Calculated properties

hybrid DFT (HSE06) run on Cr5Ta in Cmmm, orthorhombic, on the lattice of VCr5 finished: computed bandgap = 0.0 eV
hybrid DFT (HSE06) run on PbHg2S2Se in Cmc21 finished: computed bandgap = 2.1 eV